Task: estimate the GGA-PBEsol result for SrZrO3 crystallized as a defect pyrochlore (zero applied stress) (remark: not checked against measurements; the defect-pyrochlore cell's phonons weren't tested).
Answer: energy relative to perovskite 1475.3 meV per formula unit

Task: estimate the r²SCAN+rVV10 result for ilmenite-structured BaCeO3 (zero applied stress) (remark: not checked against measurements; the ilmenite-type cell's phonons weren't tested).
Answer: energy relative to perovskite 411.6 meV per formula unit

Task: estimate the HSE06 on r²SCAN+rVV10 geometries result for hexagonal NdInO3 with 4H stacking (zero applied stress) (remark: not checked against measurements; the 4H hexagonal cell is probably only metastable; the 4H hexagonal cell's phonons weren't tested).
Answer: energy relative to perovskite 475.1 meV per formula unit

Task: estimate the GGA-PBEsol result for PbSnO3 crystallized as a defect pyrochlore (zero applied stress) (remark: not checked against measurements; the defect-pyrochlore cell's phonons weren't tested).
Answer: energy relative to perovskite 254.2 meV per formula unit

Q: What does HSE06 on r²SCAN+rVV10 geometries give for ilmenite-type LaScO3 (stress-free) (remark: not checked against measurements; the ilmenite-type cell's phonons weren't tested)?
A: The energy relative to perovskite is 650.7 meV per formula unit.

Task: estimate the HSE06 on r²SCAN+rVV10 geometries result for ilmenite-structured CaZrO3 (zero applied stress) (remark: not checked against measurements; the ilmenite-type cell's phonons weren't tested).
Answer: energy relative to perovskite 37.6 meV per formula unit

Q: What does HSE06 on r²SCAN+rVV10 geometries give for ilmenite-structured CaGeO3 (zero applied stress) (remark: not checked against measurements; the ilmenite-type cell's phonons weren't tested)?
A: The energy relative to perovskite is -2.5 meV per formula unit.

Task: estimate the HSE06 on r²SCAN+rVV10 geometries result for hexagonal SmScO3 with 4H stacking (zero applied stress) (remark: not checked against measurements; the 4H hexagonal cell's phonons weren't tested).
Answer: energy relative to perovskite 519.3 meV per formula unit